Computed values

formula, symmetry, case, theory, remark, result
chalcopyrite CuInS2, I-42d, "Bi substituting for In, 1 in 8", SevenNet-0+D3(BJ) (machine-learned potential), -, substitution energy E_sub 1.2 eV
Rb2MgMnF6, P4/mmm, -, RS-DDH, not the ground state, magnetic moment per atom 0.5 μB per atom
CuCaAs, #109, -, DFT-PBEsol, -, second-order elastic constant C33 167.6 GPa; second-order elastic constant C44 35.67 GPa; polycrystalline Poisson's ratio ν (Hill average) 0.275; polycrystalline longitudinal elastic wave velocity vl 4.976 km s⁻¹; polycrystalline transverse sound velocity 2.771 km s⁻¹; Debye temperature from elastic wave velocities 340.6 K
HfNb2Sb, Cmcm, "(001) surface, 7.1 Å film", AM05, -, D(E) averaged from about 0.2 eV below to about 0.2 eV above EF 0.950 states/eV per atom
TaPd2, Immm, "(010) surface, 7.7 Å film", r2SCAN+SOC, -, D(E) averaged from about 0.2 eV below to about 0.2 eV above EF 0.747 states/eV per atom
PdRbCsSe₂, #12, -, vdW-DF-cx, doubtful: it includes the strain energy of another functional's geometry, excess enthalpy over a mechanical mixture of Immm Rb₂PdSe₂ and Immm Cs₂PdSe₂ 5.509 meV per atom
ordered Mg₀.₅Hg₀.₅Te, #122, -, DFT (LDA), -, CBM effective mass 0.06 m_0
ordered PbS₀.₇₅Se₀.₂₅, #42, "neutral S_Pb (next to 5 S and 1 Se), 32-atom cell", N12, "doubtful: the moment doesn't fit the electron count, so bands are partly filled on this k-mesh", total spin magnetic moment of the cell 1.777 Bohr magnetons; largest local magnetic moment (spin contribution) 0.502 Bohr magnetons